[SCAN] NaNbO3 (R3m) (remark: doubtful: it includes the strain energy of another functional's geometry): E_form = -2.80 eV per atom [expt.: NaNbO3 (rhombic, Pbcm): formation enthalpy = -1325 kJ/mol, or -2.747 eV/atom (298 K)]
[DFT (PBE)] Ti5SiN8 (F-43m), -2% biaxial strain in the (001) plane: V/N = 10.3 Å3/atom
[DFT (PBE)] TaSi7C8 (P3m1): density of states N(E) averaged over approximately E_F ± 0.4 eV = 0.166 states/eV per atom
[rigid-ion Morse (force field)] SiGeO4 (I41md), +1% uniaxial strain along [001]: min. optical phonon freq. at Γ (imag. as negative) = 195.6 cm-1
[r2SCAN meta-GGA] SiZrO4 (Pmmn) (remark: doubtful: it includes the strain energy of another functional's geometry): E_form = -2.84 eV per atom [expt.: SiZrO4 (zircon, I41/amd): formation enthalpy = -2033.4 kJ/mol (298 K)]
[GLLB-SC] PbF2 (Fm-3m) (remark: doubtful): directional harmonic mean hole mass ⟨1/m_h*⟩⁻¹ = 6.189 m_0
[B3LYP] ZrO2 (P42/nmc), +3% biaxial strain in the (110) plane: theoretical direct band gap = 5.886 eV [expt.: ZrO2 (tetragonal, P42/nmc): smallest direct gap = 5.87 eV (film, nanostructure, 5 nm layers in Al2O3 nanolaminate, Al2O3 absorption subtracted, optical transmission and reflection)]
[DFT-LDA] Mg2CdZnO4 (P4/mmm), -3% biaxial strain in the (001) plane: elastic strain energy = 20.43 meV/atom, mean biaxial stress (tension positive) = -11.13 GPa